DFT results

HSEsol gives cobalt arsenic sulfide (Pmn21) (started as Pmn21) a theoretical band gap of 0.66 eV. Experiment gives CoAsS (cobaltite, Pca21) a band gap of 0.75 eV (298 K).
DFT-PBEsol predicts that Ni3Y2 (Cmce) (on the lattice of Sc2Ni3) has a B_0 of 187 GPa.
HSE06+D3(BJ) predicts that C10H6Cl2N2S2 (P-1) (at 2 GPa) has a theoretical lowest direct band-gap energy E_dir of 3.123 eV and a directionally averaged hole effective mass (harmonic mean) of 3.646 mₑ.
SevenNet-l3i5 (machine-learned potential) gives BiNi2Sn (P3m1) (remark: without LO-TO splitting) a top zone-centre optical mode of 249 cm^-1.
DFT-r2SCAN predicts that As3B5PSb (R3m) (-1% biaxial strain in the (0001) plane) has an electron effective mass m* of 0.30 mₑ.
r²SCAN+D3(BJ) gives HfSe6Zr2 (P-31c) (+1% biaxial strain in the (0001) plane) a cell length a of 6.598 Å, a lattice constant c of 12.30 Å, a crystal density of 5.978 g/cm³, a ⟨d_NN⟩ of 2.677 Å, a distance from zirconium to the closest atom in its first coordination shell of 2.697 Å and a distance from Zr to its farthest first-shell neighbor of 2.697 Å.
DFT-PBEsol predicts that Co4Ni2TaTi (Pmm2) has a formation energy of -0.33 eV per atom.
DFT-r2SCAN gives ordered Mg0.5Hg0.5MnS0.5Te1.5 (Pm) (remark: not the ground state) a mean first-shell distance ⟨R⟩ for the Mn site of 2.651 Å.